HSE06 on r2SCAN geometries gives an In atom (neighbours O at 2.03, 2.04, 2.07 and 2.31 Å; nearest metal In at 3.18 Å; 2.18 Å from the defect) at an O vacancy (charge +1; the missing O was bonded to 1 In, 1 Ga and 2 Zn; nearest metals Ga at 1.9 Å, In at 2.2 Å, Zn at 2.4 Å, Zn at 2.6 Å and Ga at 3.4 Å) in amorphous InGaZnO4 generated with a cooling rate of 270 K/ps (remark: a learned potential made the glass; this form is never the stable one in HSE06) an integrated s spin density within the atom's PAW sphere of 0.014 electrons, a p-electron spin moment of the atom within its PAW sphere of 0.013 electrons and a d-orbital spin population in the atom's PAW sphere of 0.006 electrons. RPBE//r2SCAN+rVV10 predicts that the reaction Hf-O-H* + SiH3(NiPr2) → Hf-O-SiH3* + HNiPr2 (next cycle's ligand exchange; following O-H* + HfCl4 → O-HfCl3* + HCl and then O-HfCl3* + H2O → O-HfCl2(OH)* + HCl and then O-HfCl2(OH)* + H2O → O-HfCl(OH)2* + HCl and then O-HfCl(OH)2* + H2O → O-Hf(OH)3* + HCl; the grafted Hf is bonded to one O and one OH of the surface) on α-cristobalite SiO2(101) with 4.9 single silanols per nm² (1.63 nm² cell) (remark: not checked against measurements) has a precursor-state adsorption energy before reaction (negative = bound) of 0.28 eV, a reaction energy with both reactants and products at infinite separation of -0.79 eV, an overall reaction energy at the best site found, separated reactants to separated products of -0.93 eV, an energy of the adsorbed products relative to the separated reactants, before desorption of -0.30 eV and an E_des of the gaseous product of -0.50 eV.